First-principles data

| formula | symmetry | system | theory | result |
|---|---|---|---|---|
| Ta2VO6 | P42/mnm, No. 136 | - | DFT-HSE06 | calculated minimum direct band gap 1.49 eV; calculated SOC-corrected band gap 1.48 eV |
| Co3AlO6 | R-3, No. 148 | - | DFT-r2SCAN | total magnetic moment per atom 0.00 Bohr magnetons per atom |
| spinel magnesium thioaluminate | - | - | r2SCAN+rVV10 | total magnetic moment per atom 0.00 Bohr magnetons per atom |
| WRe(103) | P4/nmm, No. 129 | - | DFT-PBEsol | E_vac − E_F 4.74 eV |
| BiNbO2(SeO3)2 | Aem2, No. 39 | - | DD-RSH-CAM with spin-orbit coupling | calculated band-gap energy 4.54 eV |
| GaAlSiO4 | Pna21, No. 33 | - | DFT-r2SCAN | ρ_calc 3.10 g cm⁻³; energy above the lowest-energy combination of other phases 122 meV/atom; E_coh per atom 5.82 eV per atom |
| Ac2O2S | P-3m1, No. 164 | - | DFT-r2SCAN | total magnetic moment per atom 0.00 Bohr magnetons per atom |
| LiBeSb | R3m, No. 160 | - | DFT-HSE06 | calculated minimum direct band gap 1.97 eV; calculated SOC-corrected band gap 1.24 eV |
| SiS (silicon(II) sulfide) | Pmma, No. 51 | - | DFT-r2SCAN | total magnetic moment per atom 0.00 Bohr magnetons per atom |
| TiSe3O8 | Ia-3 | - | r2SCAN+rVV10 | total magnetic moment per atom 0.00 Bohr magnetons per atom |
| HgCd3Sb3As2P3 | P21, No. 4 | temperature: 600, bands: hse06, carriers: electrons, doping: 19 | phonons at Γ and the response to a field (r2SCAN) | static dielectric constant used in AMSET 15.4; effective polar-mode energy E_po 10 meV |
| CuBS2 | I-42d | carriers: both | PBEsol, with HSE06's band energies | electron mobility along the highest-mobility axis (full matrix elements) 1100 cm²/Vs; ab-plane electron mobility μ_e for tetragonal, trigonal or hexagonal symmetry 1100 cm²/Vs; c-axis electron mobility (tetragonal, trigonal or hexagonal) 560 cm²/Vs; electron weighted mobility μ_w (mobility × DOS mass^(3/2)) 250 cm²/Vs; electron momentum relaxation time 210 fs; abs(S) at n_e = 10¹⁸ cm⁻³ (same model) 340 uV/K |